Simulation summary

optB88-vdW//PBE0-D3(BJ) run on gas-phase reaction Al(CH3)ClI → AlCl + CH3I (remark: the same calculation in ωB97M-V missed its lab check on main-group barriers) finished: single-step activation enthalpy at 298 K = 338.9 kJ mol⁻¹
ωB97M(2)//PBE0-D3(BJ) run on gas-phase reaction Ru(EtCp)(dmpd) + H2O → Ru(EtCp)(OH) + Hdmpd, dmpd: 2,4-dimethylpentadienyl (remark: not checked against measurements; the saddle lies below the separated products; the barrier from the reactants' complex may be much higher) finished: enthalpy of activation, ΔH‡, at T = 298 K for a single step, with separated reactants as the zero of enthalpy = 96.8 kJ mol⁻¹